Computed values

Task: estimate the r²SCAN result for Ca2P2Se6 (space group P2_1/c, monoclinic).
Answer: elastic constant (C44) 22.8 GPa, elastic constant (C55) 19.0 GPa, elastic constant (C66) 20.0 GPa, elastic constant (C15) -0.7 GPa, elastic constant (C25) -0.7 GPa and elastic constant (C35) 1.6 GPa